Computed values

Within rev-vdW-DF2, Sn in place of one Si atom 5.3 Å below the Si-terminated ZrSi2(021) surface (axes c < a < b) (remark: not fully relaxed) is found to have a Sn height above the topmost atoms of the clean surface of -5.25 Å, a displacement Δr of Sn from its nominal lattice site of 0.03 Å, a Sn–Si nearest-neighbour distance of 2.72 Å, a Sn–Zr nearest-neighbour distance of 2.88 Å, a Bader effective charge of Sn of -0.28 e and a greatest distance moved by a host atom of 0.15 Å.

Within r²SCAN+rVV10, single Ga atom on unsupported 1H-phase MoTe2 monolayer with one Mo atom removed (as adsorbed) is found to have a QB(Ga) of 0.42 e, a local magnetic moment on the Ga atom from Hirshfeld partitioning of 0.07 μ_B, a total magnetic moment of 5 μ_B and a shortest Ga–Te interatomic distance of 2.83 Å.

Within PBEsol, the polar Pca2₁ phase of HfO2 with 6.25 cat.% Sc and 6.25 cat.% V (cell and ions relaxed to zero stress, single Hf28Sc2V2O64 SQS cell) (remark: not checked against measurements; uncertain, as one strain is very soft) is found to have a B_VRH of 173 GPa and a Hill-averaged shear modulus of 90 GPa.

A C atom (in C2H3O2; bonded to 2 O and C) of the adsorbed product of the step OH* + AcOH → OAc* + H2O on hydroxylated rutile SnO2(110), with 4.7 terminal OH and 4.7 bridging OH per nm² (coverage 0.78 per nm²) was studied in r²SCAN ΔSCF on r²SCAN+rVV10 geometries (remark: not checked against measurements; the product may have lower forms), where its ΔBE(C 1s) vs. C bonded to 2 O and C in AcOH(g) equals -1.29 eV, its initial-state C 1s CLS vs. C with 2 O and one C as nearest neighbors in AcOH vapor equals 0.39 eV and its core-hole screening contribution to the C 1s binding energy shift with respect to C bound to 2 O and another C in gaseous AcOH equals -1.68 eV.

Within r²SCAN+rVV10//rev-vdW-DF2, the reaction H2O* + O* → 2 OH* on Al/Cu-terminated θ-CuAl2(101) (remark: not checked against measurements) is found to have a reaction energy for separately adsorbed reactants and products of -0.35 eV.

La_Zr–W_Hf in hafnium zirconate (Pc) (polar orthorhombic phase, Hf and Zr in alternate (001) planes, charge -2, spin 3/2, about C1 symmetry, nucleus: W with 6 O at 2.05 to 2.21 Å, part of the defect and with the most spin) was studied in DD-PBE0 on HSE06 geometries, where its ∫(ρ↑ − ρ↓) dV over the atom's Voronoi cell equals 2.122 electrons.

O_i–V_Y in Al2Y (Fd-3m) was studied in PBEsol + defect scattering theory (remark: not checked against measurements), where its residual resistivity per atomic percent in the dilute limit equals 54.3 μΩ cm per at.%.

Within CCSD(T)//ωB97X-D3(BJ), gaseous SiCl3(OtBu) (name: (tert-butoxy)trichlorosilane) (remark: not checked against measurements) is found to have a vertical ionisation energy (VIE) of 10.94 eV and an adiabatic ionization energy of 10.05 eV.

An O atom (bonded to 2 Ga and 1 Zn; 3.51 Å from the defect) at interstitial H (charge -1; as a hydroxyl; nearest metals Zn at 2.4 Å, Zn at 2.5 Å, Ga at 2.6 Å, Ga at 2.8 Å and Zn at 3.0 Å) in a-GaZnO (Ga:Zn = 1:1) was studied in r2SCAN (remark: not checked against measurements; a learned potential made the glass; metals trap two of the electrons; includes a lasting rearrangement of the glass; without the cell's charged background, about 0.2 eV higher per unit of positive charge; with the core hole its sign may differ), where its initial-state O 1s core-level shift (CLS) from the mean O binding energy in the defect-free film equals -0.08 eV and its O 1s BE shift (initial state only, same atom, defective minus pristine) equals -0.19 eV.

B_Si–Te_Si in diamond cubic elemental silicon (Fd-3m) (charge 0, spin 1/2, about Cs symmetry, nucleus: Si with 3 Si at 2.34 Å and 1 Te at 2.64 Å, 4.21 Å from the atom with the most spin) was studied in DD-PBE0 on HSE06 geometries (remark: the cell is far too small for this state; sensitive to the k-mesh; the isotropic part lacks core polarization), where its isotropic part of the ²⁹Si hyperfine tensor equals -4.64 MHz and its ²⁹Si anisotropic hyperfine parameter b (with A∥ = a + 2b) equals -6.82 MHz.

the reaction TiCpCl3* + SiCl3* → TiCpCl2* + SiCl4* on Si/Ti-terminated Ti5Si3(0001) was studied in RPBE//rev-vdW-DF2 (remark: this method puts whole depositions too far uphill; the program warned about an electronic state; an adsorbate's ring lies on the surface, and has nearly left its metal), where its reaction energy for separately adsorbed reactants and products equals 0.42 eV.

Within r²SCAN-D4//ωB97X-D3(BJ), the gas-phase ion-pair formation e⁻ + Te(NEt2)(OH) → Te(OH)⁻ + NEt2⁺ (rearranged) + e⁻ (remark: not checked against measurements) is found to have a 0 K thermochemical threshold energy of 5.29 eV.

Within transition-state theory with Eckart tunneling on PW6B95-D3(BJ)//ωB97X-D3(BJ), the gas-phase ligand exchange SiH(N(CH3)2)3 + GeH4 → SiH2(N(CH3)2)2 + GeH3N(CH3)2 (remark: not checked against measurements) is found to have a decadic logarithm of the reaction rate constant in cm³ per molecule per second at 100 °C in the high-pressure limit of -33.1, a decadic logarithm of the reaction rate constant in cm³ per molecule per second at 200 °C in the high-pressure limit of -29.1, a decadic logarithm of the reaction rate constant in cm³ per molecule per second at 300 °C in the high-pressure limit of -26.5 and a decadic logarithm of the reaction rate constant in cm³ per molecule per second at 400 °C in the high-pressure limit of -24.7.

Within HSE06-D3(BJ)//r²SCAN+rVV10 with a ωB97M-V cluster correction, the reaction SiH4(g) + H* → SiH3* + H2(g) (exchange with a surface group; the molecule's Si atom gives one of its own H atoms to the leaving group, and takes the surface's) at a surface Si atom on 4H-SiC(11-20):H surface (A_cell = 1.07 nm²) (remark: not checked against measurements) is found to have a binding energy of the reactant to the surface (negative if bound) of -0.25 eV, an overall reaction energy ΔE (isolated reactants → isolated products) of 0.18 eV, a reaction energy ΔE from non-interacting reactants to adsorbed products, desorption not included of 0.18 eV and an energy of desorption of the volatile reaction product of 0.01 eV.

Si-rich a-SiN:H (13% H) containing one added La atom (total charge +2, EF halfway between the band edges, sample mean over cells with the metal at each cell's lowest-energy site) was studied in r2SCAN (remark: not checked against measurements; the glass is a bond-switching model; charge or spin leaves the guest in some cells), where its solution energy with respect to elemental bulk La equals -0.06 eV and its E_sol vs. isolated La atom equals -3.99 eV.

A Ga atom (bonded to 4 O; 3.34 Å from the defect) at an O vacancy (charge 0; the missing O was bonded to 1 In and 2 Ga; nearest metals Ga at 1.3 Å, Ga at 1.4 Å, In at 2.6 Å, Ga at 3.3 Å and In at 3.7 Å) in a-InGaO (In:Ga = 1:5) was studied in r2SCAN (remark: such values missed their lab check; a learned potential made the glass), where its C_Q(⁷¹Ga) equals -17.1 MHz and its quadrupolar asymmetry parameter ηQ equals 0.35.

Within HISS, an O vacancy with added N near the interface of HfO2/SiO2 on Si0.75Ge0.25(001) strained to Si (0.1 Å into the amorphous SiO2 from interface 1, the upper (001) face of Si0.75Ge0.25 against SiO2) (remark: one site in one model; shallow levels aren't counted) is found to have a stable charge state at the VBM of Si0.75Ge0.25 of 0.00 e and a lowest-energy charge state with the Fermi level at the Si0.75Ge0.25 CBM of -1 e.

thermal ALD of Ni on Ni(111) from Ni(EtCp)2, then chd (doses: 10 Pa for 2 s then 100 Pa for 10 s, with 5 s purges, chd: 1,3-cyclohexadiene) was studied in a mean-field microkinetic model on optB88-vdW//rev-vdW-DF2 (worse than guessing on published processes) (remark: this model missed its lab check; the model has no sink for the precursor's carbon, so any that stays limits growth; no sign that the precursor is stable), where its upper edge of the ALD window within the scanned range of 50 to 400 °C equals 75 °C.

Si (Fd-3m) with Ti on 0.781% of the Si sites (3.9×10²⁰ cm⁻³) (periodic array of neutral dopants, at the undoped r2SCAN lattice, no spin-orbit coupling) was studied in HSE06 on r²SCAN geometries (remark: not checked against measurements), where its electron–dopant coupling strength (RMS matrix element × cell volume, Δk = 0.58 Å⁻¹, 0.04 eV from the CB edge) equals 44 eV Å³.

The etch step (*Ge)3GeH + Br(g) → (*Ge)3Ge• + HBr(g) (Br• taking H) on H-covered Ge(111) with one adatom bound to each topmost Ge (A_cell = 1.25 nm²) was studied in HSE06-D3(BJ)//r²SCAN+rVV10 (remark: not checked against measurements), where its E_des of the gaseous product equals 0.31 eV.

Ni3Sn4 (C2/m) (Ni3Sn4-type structure, axes b < c < a, β = 105°, in tension along [001], other stresses relaxed) was studied in r2SCAN, where its σ_true at 11.2% tensile strain equals 7.46 GPa and its σ_true at 12.5% tensile strain equals 0.87 GPa.

Within r²SCAN+rVV10, the reaction PHC(CH3)3* → PC(CH3)3* + H* (decomposition of an adsorbed fragment; the group's H moves to a surface Ge atom that is three or more bonds from its site, and its P atom bonds to a surface Ge atom that is two bonds from its site) at the two atoms of one dimer (Ge-PHC(CH3)3 and Ge-H) on otherwise clean Si(001)-2×1, with its top layer of Ge (2.36 nm² cell) (remark: not checked against measurements) is found to have a ΔE_rxn, product at the best site found of -0.06 eV.

Within r2SCAN, an In atom (bonded to 5 O; to 6 O without the defect; 2.32 Å from the defect) at an O vacancy with one H 2.6 Å away (charge -1; as H on metal; the missing O was bonded to 3 In; the metals nearest to the vacant site are In at 1.9 Å, In at 2.2 Å, In at 2.3 Å, In at 2.9 Å and Zn at 3.2 Å) in amorphous indium gallium zinc oxide with an atomic ratio of In:Ga:Zn = 10:1:1 (remark: not checked against measurements; a learned potential made the glass; it may ionize in a larger cell; metals trap two of the electrons, and in HSE06 such forms are almost never as stable as charge +1; without the cell's charged background, about 0.2 eV higher per unit of positive charge; with the core hole its sign may differ) is found to have an initial-state In 1s core-level shift (CLS) from the mean In binding energy in the defect-free film of 0.23 eV and an In 1s BE shift (initial state only, same atom, defective minus pristine) of 0.41 eV.

A Ga atom (bonded to 4 O; to 5 O without the defect; 3.23 Å from the defect) at interstitial H (charge +1; as a hydroxyl; nearest metals Ga at 2.5 Å, Zn at 2.6 Å, Ga at 2.7 Å, In at 2.7 Å and In at 2.8 Å) in amorphous indium gallium zinc oxide with an atomic ratio of In:Ga:Zn = 1:1:2 was studied in r2SCAN (remark: not checked against measurements; a learned potential made the glass; includes a lasting rearrangement of the glass; without the cell's charged background, about 0.2 eV higher per unit of positive charge; with the core hole its sign may differ), where its initial-state Ga 1s core-level shift (CLS) from the mean Ga binding energy in the defect-free film equals 0.53 eV and its Ga 1s BE shift (initial state only, same atom, defective minus pristine) equals 0.26 eV.

Within r²SCAN+rVV10, the reaction O(surface) + H2S(g) → S(surface) + H2O(g) on initially bare α-quartz SiO2(0001), closed by siloxane bridges, after replacing 2.8 O per nm² by S (1.44 nm² cell) (remark: not checked against measurements) is found to have an avg. reaction energy, zero to current coverage of 1.46 eV and an average reaction energy from 1.4 per nm² to this coverage of 1.27 eV.

Within PBEsol on r²SCAN geometries, the recoil ejection of SiF from the surface of β-Si3N4(0001) with 6.0 NH2 and 6.0 NH per nm², then modified (NH2 replaced by F: 0.7 per nm²) (SiF with 3 Si-N bonds to the surface given a translational kick straight out along the normal, its Si starting 2.32 Å under the highest atom, in a 1.50 nm² cell at 0 K) (remark: not checked against measurements) is found to have an unrelaxed binding energy of SiF (cost of removal as a neutral unit, all atoms fixed) of 13.34 eV.

An In atom (bonded to 6 O at 2.07 to 2.24 Å) in am-In2O3 (undefected host, quenched structure no. 7) was studied in HSE06 on r²SCAN geometries (remark: such values missed their lab check, which had only other elements; a learned potential made the glass), where its ¹¹⁵In NQCC (C_Q) equals 150 MHz.

The Br_i defect in cobalt monosilicide (P213) (most favorable site, Br coordination: 3 Co + 3 Si, host Co off-lattice, referenced to HBr with H2 as product) was studied in RPBE on rescaled r²SCAN geometries (remark: not checked against measurements; the small cell strains the interstitial, raising its energy), where its E_sol (no ZPE) equals 10.73 eV and its solution energy including r2SCAN zero-point energy equals 10.75 eV.

An H atom (of a hydroxyl; nearest O at 0.994 and 3.28 Å; its O has Ga at 1.91 Å (which has 4 O), Zn at 1.93 Å (3 O); H at 1.54 Å) at two interstitial H from a split H2 (charge 0; as one H on metal and a hydroxyl; the metals nearest to either H are Zn at 1.6 Å, Ga at 2.5 Å, Zn at 2.5 Å, Ga at 3.2 Å and In at 3.7 Å) in amorphous InGaZnO4 of low density (4.75 g/cm³) was studied in HSE06 on r²SCAN geometries (remark: such values missed their lab check, which had only other elements; a learned potential made the glass), where its ²H quadrupolar coupling constant (C_Q) equals 0.220 MHz and its quadrupolar asymmetry parameter ηQ equals 0.07.

a shorted FeCAP made of (111)-oriented Pca21 ZrO2 and Ru(0001) electrodes (6 cation planes thick, hcp Ru strained to fit the film, abrupt single-domain model, polarization counted from cubic fluorite, with 1/2 F added for each outermost cation at its top interface, polarized away from the top interface) was studied in HSE06 band edges on the r²SCAN+rVV10 line-up (remark: this method missed its lab check), where its electron SBH at the interface on the tail side of the polarization vector equals 2.10 eV, its electron barrier height for polarization directed toward the interface equals 2.31 eV, its EF − EV at the interface that the polarisation points away from equals 3.46 eV and its p-type SBH (polarization into the interface) equals 3.24 eV.

Within r²SCAN on HSE06 geometries, the Co_Ti defect in anatase titanium(IV) oxide (I41/amd) (charge +1, spin 1, about Cs symmetry, nucleus: O with 1 Co at 1.90 Å and 2 Ti at 1.92 to 1.98 Å, 1.9 Å from the atom with the most spin, mean of 2 alike) (remark: a lower, rearranged state exists) is found to have an e²qQ/h for ¹⁷O of -5.48 MHz and a ∫(ρ↑ − ρ↓) dV over the atom's Voronoi cell of -0.026 electrons.

Within r2SCAN, an O atom (bonded to 3 In; 3.29 Å from the defect) at an O vacancy (charge +2; the missing O was bonded to 3 In; nearest metals In at 2.2 Å, In at 2.4 Å, In at 2.7 Å, Zn at 2.9 Å and In at 3.4 Å) in a-InZnO (In:Zn = 5:1) (remark: such values missed their lab check; a learned potential made the glass) is found to have a C_Q (e²qQ/h) of ¹⁷O of 4.56 MHz and a quadrupolar asymmetry parameter ηQ of 0.55.